r²SCAN run on YRu3Si2 (space group P6/mmm) finished: formation enthalpy = -0.7 eV atom⁻¹
r2SCAN+rVV10, harmonic run on K2Zn3SnAs4 (space group Cm) finished: maximum phonon wavenumber at the r2SCAN level = 260 cm-1, frequency of the leading phonon instability in r²SCAN (negative, 0 if no mode is unstable) = 0 cm-1, r2SCAN wavenumber of the lowest Γ-point optical phonon (negative when imaginary) = 44 cm-1, r2SCAN Sn-projected mean phonon frequency ⟨ω⟩ = 132 cm-1, one-dimensional root-mean-square displacement of tin at 0 K from r2SCAN = 0.0395 angstrom, ⟨F⟩_Sn (r²SCAN) = 156 N/m
GGA-PBEsol run on Pd6Zn2SiP (space group P4mm), wavelength: 532, thickness: 10 finished: minimum plasma energy over polarizations = 4.90 eV, 532 nm reflectivity = 53 %, plasmonic FOM (−Re ε/Im ε) at 532 nm = 0.31, CIE 1976 lightness (L*) = 79, redness (a*) = 1, CIELAB yellow-blue coordinate b* = 12
r2SCAN+rVV10 run on KCe(BO3)(TeO3) (space group R3) finished: magnetization M = 0.0 μB/atom